Calculated properties

Crystal  Space group  Case  Method  Remark  Energy of substitution [eV]
D022 titanium trialuminide  -  substitutional Cu on the Al site (site 1 of 2), 1/27 substitution  HSE06  -  1.2
Ga3N2P  P3m1, no. 156  substitutional Si on the Ga site (next to 1 N), 1/12 substitution  MACE-MPA-0 (machine-learned potential)  -  -0.4
wolframite-type magnesium tungsten oxide  P2/c, no. 13  substitutional Se on the O site (next to 1 W), 1/16 substitution  PBEsol  -  5.2
Ba2Cd2As3  C2/m, no. 12  substitutional Cu on the Cd site (site 2 of 2), 1/12 substitution  r²SCAN  -  0.9
PdAl  P2_13, no. 198  substitutional Fe on the Al site, 1/16 substitution  PET-OMat-S (machine-learned potential)  -  2.1
Ti7GaN2  Fm-3m, no. 225  substitutional H on the N site, 1/8 substitution  r²SCAN  -  3.6
Pt3In2  P6_3/mmc, no. 194  substitutional Fe on the In site (site 3 of 3), 1/16 substitution  HSE06  -  1.1
Bi2Te3-type diindium tritelluride  -  substitutional Re on the In site, 1/14 substitution  r2SCAN+rVV10  -  1.8
δ-Pd2Al3  -  substitutional Li on the Al site (11-fold site), 1/18 substitution  r2SCAN+rVV10  doubtful  0.9
Cu2ZnSiSTe3  Cm, no. 8  substitutional Se on the Te site (site 1 of 2), 1/12 substitution  r²SCAN  -  -0.4
LiAlTe2  I-42d  Co substituting for Al, 1 in 10  r²SCAN  -  2.4
Ag2GeSTe2  Cm, no. 8  substitutional Hg on the Ag site, 1/12 substitution  PBEsol  -  0.0
Fe3Ge  Fm-3m, no. 225  substitutional Au on the Fe site (next to 8 Fe), 1/24 substitution  PBEsol  -  1.6
Sc4SbS3  P63/mmc  Pb substituting for Sb, 1 in 6  r2SCAN+rVV10  doubtful: it includes the strain energy of another functional's geometry  1.3
Sc3ZnN2  P6_3/mmc, no. 194  substitutional Cd on the Zn site, 1/8 substitution  PBEsol  -  -0.2
scandium dioxide  C2/m, no. 12  substitutional P on the O site (next to 4 Sc), 1/16 substitution  HSE06  -  4.9
GeBrAt  P3m1, no. 156  substitutional I on the At site, 1/9 substitution  r2SCAN+rVV10  -  -0.2
rhombohedral Bi2Te3  R-3m  Na substituting for Bi, 1 in 14  r2SCAN+rVV10  -  0.0
Al3AsSb2  Pm, no. 6  substitutional Zn on the Al site (site 4 of 6), 1/12 substitution  PET-MAD-S 1.6 (machine-learned potential)  -  0.5
W2SeTe3  -  substitutional As on the Te site (site 1 of 3) in a sheet, 1/18 substitution  MACE-MPA-0 (machine-learned potential)  -  0.4
Mg2ZrTiO6  P4mm  V substituting for Ti, 1 in 4  HSE06  -  1.7
Ga2SeTe2  Cc, no. 9  substitutional P on the Se site, 1/6 substitution  HSE06  doubtful: it includes the strain energy of another functional's geometry  1.8
PdAl2  Fm-3m  Co substituting for Pd, 1 in 8  TM  doubtful: it includes the strain energy of another functional's geometry  0.8
BeSb2  C2/c, no. 15  substitutional As on the Sb site (site 2 of 5), 1/32 substitution  r2SCAN+D3(BJ)-ATM  -  -0.2
1T-titanium(IV) sulfide  P-3m1, no. 164  substitutional Zr on the Ti site, 1/9 substitution  LDA  doubtful: it includes the strain energy of another functional's geometry  -0.4
MgZr3N  Pm-3m, no. 221  substitutional P on the N site, 1/8 substitution  HSE06  -  2.2
InGaSeTe  -  substitutional Cd on the In site in a sheet, 1/9 substitution  r²SCAN  doubtful  0.7
CaBiS2Br  C2/m, no. 12  substitutional O on the S site (4-fold site), 1/12 substitution  PBEsol  -  -1.3
wurtzite aluminium nitride  P6_3mc, no. 186  substitutional Br on the N site, 1/36 substitution  rev-vdW-DF2  doubtful: it includes the strain energy of another functional's geometry  9.0
Au5Cu3Sn8  P-3m1, no. 164  substitutional Si on the Sn site (site 4 of 4), 1/24 substitution  PBEsol  -  0.7
alpha-lanthanum metaborate  -  substitutional Al on the B site (3-fold site), 1/12 substitution  PET-OMAD-S (machine-learned potential)  -  -0.9
Sr2CuNi3Sb4  C222, no. 21  substitutional Pt on the Ni site (5-fold site), 1/9 substitution  optB86b-vdW  doubtful: it includes the strain energy of another functional's geometry  -0.5